{"compound": "2H-YCuO2", "system": "(10-10) surface", "method": "r²SCAN+rVV10", "surface formation energy [J m-2]": 1.0}
{"compound": "ThNi2Al3", "space_group": "#191", "method": "DFT (r2SCAN)", "atomic volume [Å3/atom]": 16}